DFT results

## aluminum vacancy diffusion along the Σ3(112)[1-10] STGB in CsCl-structured RhAl
RPBE results
remark: not checked against measurements
energy of the defect at the boundary minus that of the same defect in bulk RhAl: 0.20 eV